Task: estimate the r2SCAN result for C15 Al2Sc [Fd-3m, No. 227] (geometry optimized at the r²SCAN level).
Answer: ballistic-limit conductance per cross-sectional area, current crossing the (001) plane 0.528 ×10¹⁵ S/m², ballistic-limit conductance per cross-sectional area, current crossing the (110) plane 0.544 ×10¹⁵ S/m² and ballistic-limit conductance per cross-sectional area, current crossing the (111) plane 0.545 ×10¹⁵ S/m²

Task: estimate the LDA result for a 4-layer stack of InSe in AbbA BccB CbbC BaaB stacking (stacking notation starts at the bottom, capitals mark anions) (remark: not checked against measurements).
Answer: vdW gap d_vdW between layers 1 and 2 from the bottom (atomic plane to atomic plane) 2.876 Å, vdW gap d_vdW between layers 2 and 3 from the bottom (atomic plane to atomic plane) 2.953 Å and vdW gap d_vdW between layers 3 and 4 from the bottom (atomic plane to atomic plane) 2.877 Å

Task: estimate the r2SCAN+rVV10 result for MoCl5 adsorbed on clean Co(0001) (0.84 nm² supercell) (remark: the adsorbed molecule has a nearly broken bond).
Answer: supercell dipole moment change due to adsorption, positive when the positive end points to the vacuum -0.36 e Å, Δφ on adsorption 0.79 eV, vibrational zero-point term in the adsorption energy 0.00 eV and adsorption entropy ΔS_ads at 250 °C and 1 bar, harmonic approximation -182 J/(mol K)

Task: estimate the PBEsol ΔSCF on r2SCAN+rVV10 geometries result for an O atom (bonded to S, and to Al of the surface) of intact adsorbed MeSO3H on amorphous Al2O3 bearing 7.2 OH groups per square nanometer (adsorbed at an areal density of 0.90/nm²) (remark: not checked against measurements; one small patch, and a learned potential made the glass; the surface is metastable, as it has a lower form; at best metastable, as a reacted form is lower).
Answer: O 1s binding energy shift relative to O bonded to S in gas-phase methanesulfonic acid -0.37 eV

Task: estimate the ωB97M-V//ωB97X-D3(BJ) result for the gas-phase dissociation Ru(allyl)Br(CO)⁺ → Ru(allyl)Br⁺ + CO (remark: not checked against measurements; a ground state's spin is unsure).
Answer: reaction energy for dissociation at 0 K 1.55 eV

Task: estimate the HSE06 on r2SCAN geometries result for an In atom (bonded to 5 O; 3.89 Å from the defect) at an O vacancy holding one H (charge -1; as H on metal; the missing O was bonded to 1 Ga and 2 Zn; nearest metals In at 1.6 Å, In at 1.8 Å, Zn at 1.9 Å, Zn at 3.5 Å and In at 3.6 Å) in amorphous InGaZnO_x (In/Ga/Zn molar ratio 5/1/3) (remark: such values missed their lab check, which had only other elements; a learned potential made the glass; it may ionize in a larger cell; metals trap two of the electrons, and in HSE06 such forms are almost never as stable as charge +1).
Answer: ¹¹⁵In quadrupole coupling C_Q (eQV_zz/h) -202 MHz

Q: What does RPBE//r2SCAN+rVV10 give for the etch step F2(g) → F (on a further Si and a further Si) + F (on the site's neighbour Si), with the surface's Si-Si parted (the first reaction of F2 near the Si-Si back bond of (*Si)2(*SiF)SiF; biaxially strained by +2%) on Si(100)-(2×1):F with one F per dimer atom (1.23 nm² surface cell) (remark: not checked against measurements)?
A: The reaction energy ΔEr (product relative to isolated reactants) is -5.04 eV.

Q: What does unimolecular rate theory on ωB97M-V//PBE0-D3(BJ) give for gaseous SiO (10 Pa in a N2 background of 100 Pa) (remark: this method missed its lab check on main-group rates)?
A: The log k upper limit (base 10, k in s⁻¹) for total one-step unimolecular decomposition at 100 °C is -104.3, the log k upper limit (base 10, k in s⁻¹) for total one-step unimolecular decomposition at 200 °C is -80.8, the log k upper limit (base 10, k in s⁻¹) for total one-step unimolecular decomposition at 300 °C is -65.5 and the log k upper limit (base 10, k in s⁻¹) for total one-step unimolecular decomposition at 400 °C is -54.8.

Task: estimate the RPBE on rescaled r2SCAN geometries result for the bound vacancy–phosphorus pair in Ru [P63/mmc, No. 194] (vacancies in thermal equilibrium, PH3 and H2 partial pressures of 1 bar each, neglecting compound formation) (remark: not checked against measurements).
Answer: log10 of the equilibrium concentration of dissolved P in atoms per host atom at 100 °C -3.8

Q: What does PBE0-D3(BJ)/SMD//B3LYP-D4 give for the aqueous cleavage of the Si-O bond of Si(OH)3-OSiH3 (a cluster model of SiO2) by water (6 further explicit waters, in pure water, associative path) (remark: this method missed its lab check; the change with temperature is unreliable)?
A: The log10 of the reaction rate per bond in 1/s from the Eyring equation for pure water at 80 °C is 0.4 and the log10 of the reaction rate per bond in 1/s from the Eyring equation for pure water at 160 °C is 0.6.

Task: estimate the r2SCAN-D4//ωB97X-D3(BJ) result for the gas-phase dissociative electron attachment e⁻ + GeCl3(OPh) → GeCl3⁻ + OPh (remark: not checked against measurements).
Answer: reaction threshold energy from thermochemistry at 0 K -1.13 eV

Task: estimate the ωB97X-D3(BJ) result for the complex formed by HfCl4 and Si(O)(OSiH3)2 before they react in the gas phase to yield Hf(OSiCl(OSiH3)2)Cl3 (singlet; second reactant: a molecular model of a silanone, which is an Si=O; surface modeled: silica).
Answer: length of the Hf–Cl bond that is cleaved in the reaction 2.63 Å, bond order (Mayer) of the Hf–Cl bond broken on going from reactants to products 0.49, Hf-O bond distance (bond that forms during the reaction) 4.46 Å, MBO(Hf–O) for the bond formed during the reaction 0.00, Si-Cl bond distance (bond that forms during the reaction) 2.19 Å and MBO(Si–Cl) for the bond formed during the reaction 0.78

Q: What does LAK on r2SCAN geometries give for an O atom (neighbours Ga at 1.90 Å (which has 5 O), In at 2.12 Å (5 O), In at 2.13 Å (6 O); 2.76 Å from the defect) at an O vacancy holding one H (charge +1; as H on metal; the missing O was bonded to 1 In and 2 Ga; nearest metals Ga at 1.8 Å, In at 2.2 Å, Ga at 2.3 Å, Ga at 3.4 Å and Ga at 3.7 Å) in amorphous InGaO_x (In/Ga = 1/5) (remark: such values missed their lab check; a learned potential made the glass)?
A: The ¹⁷O QCC (C_Q) is 3.12 MHz and the η (EFG) is 0.75.

Q: What does r2SCAN+rVV10 give for tetragonal HfO2 in P42/nmc with Zr on 25% of cation sites, dopants filling adjacent cation planes in sequence, normal to b of the polar phase (unstrained Hf24Zr8O64 supercell)?
A: The shortest lattice parameter of the pseudocubic cell is 5.055 Å, the middle pseudocubic lattice parameter is 5.055 Å and the largest of the three pseudocubic cell lengths is 5.184 Å.

Task: estimate the r2SCAN result for lithium diffusing interstitially in WSi2 [I4/mmm, No. 139].
Answer: q_Bader(Li) at the transition state 0.76 e, magnetic moment of Li at the transition state 0.0 Bohr magnetons, saddle-point relaxation volume 13.9 Å³, minimum Li-Si distance at the transition state 1.86 Å and minimum Li-W distance at the transition state 2.16 Å

Task: estimate the transition-state theory on HSE06-D3(BJ)//r2SCAN+rVV10 result for butanoic acid adsorbed on a-Si3N4 with 4.3 NH2/nm² and 4.3 NH/nm² (in-plane cell area 1.16 nm², pressure of the gas 10 Pa) (remark: not checked against measurements; one patch of a glass that a learned potential made; the slab has a lower form).
Answer: log10 θ_mol,eq (fractional, non-reactive) at 250 °C -3.0

Q: What does r2SCAN give for germanium at the aluminum position (GeAl) in zincblende AlAs [F-43m, No. 216] (defect charge of +1)?
A: The onsite force constant Φii of the germanium atom along any direction is 11.5 eV/Å².

Q: What does r2SCAN+rVV10//rev-vdW-DF2 give for the reaction TiBr4* + H* → TiBr3* + HBr* on Si-terminated C49-TiSi2(021) (axes a < c < b) (remark: this method puts whole depositions too far uphill; the surface itself rearranges)?
A: The reaction energy relative to isolated adsorbed species, without coadsorbate interactions is 0.21 eV.

Q: What does r2SCAN give for substitutional Sc solute on the Ti site at the (0001) deformation fault (I2) in Ti [P63/mmc, No. 194]?
A: The nearest-neighbour distance of Sc at the site closest to the fault plane is 2.942 Å, the nearest-neighbor distance of Sc far from the fault is 2.931 Å and the relaxation volume at a bulk-like site far from the fault plane is 5.6 Å³.

Q: What does r2SCAN+rVV10 give for wurtzite AlN with Sr on 8.33% of the cation sites and Hf on 8.33% of the cation sites (stress-free, one quasi-random Al40Sr4Hf4N48 cell, single domain) (remark: not checked against measurements)?
A: The second-order elastic constant C11 is 317 GPa, the second-order elastic constant C12 is 135 GPa, the second-order elastic constant C13 is 113 GPa, the second-order elastic constant C33 is 296 GPa and the second-order elastic constant C44 is 95 GPa.

Task: estimate the r2SCAN result for a Zn atom (bonded to 4 O at 1.90 to 2.00 Å) in amorphous InGaZnO_x (In/Ga/Zn molar ratio 4/2/3) (sample 1, generated by quenching, no defect introduced) (remark: such values missed their lab check; a learned potential made the glass).
Answer: ⁶⁷Zn quadrupolar coupling constant C_Q 25.8 MHz and η (EFG) 0.60

Q: What does r2SCAN+rVV10 give for polar orthorhombic ZrO2 (space group 29) with a cation-site Ce fraction of 6.25% ((001) film, +1% biaxial strain, one Zr30Ce2O64 SQS)?
A: The Bader charge of Ce (average) is 2.41 e, the Bader charge of Zr (average) is 2.69 e and the Bader charge of O (average) is -1.34 e.

Q: What does r2SCAN+rVV10 give for In-doped layered hexagonal GaN (8.33% of cation sites, layers held flat) (fully relaxed, single Ga44In4N48 SQS) (remark: not checked against measurements)?
A: The energy relative to the wurtzite phase is 472.6 meV per formula unit.

Q: What does HISS + one-dimensional multiphonon theory with HSE06 coupling give for Tc on Si's site in zinc-blende SiGe [F-43m] (an ordered alloy, net spin 2 μB at charge +1 and 1 μB at charge 0) (remark: other routes probably dominate; such values missed their lab check badly, and real capture can be far faster)?
A: The direct nonradiative multiphonon hole capture cross section at T = 300 K, initial charge state 0 is 1.7e-20 cm².